First-principles data

When Mg2PN3 in Cmc21 (+1.2% uniaxial strain along [010]) is calculated with HSE06, the longest distance from P to its first shell of neighbours is 1.682 Å and the mean transverse strain is -0.393 %.